Calculated properties

| formula | symmetry | system | functional | theoretical band gap [eV] |
|---|---|---|---|---|
| Cd2Hg3STe4 | Cm | -0.8% uniaxial strain along [010] | mBJ | 0.45 |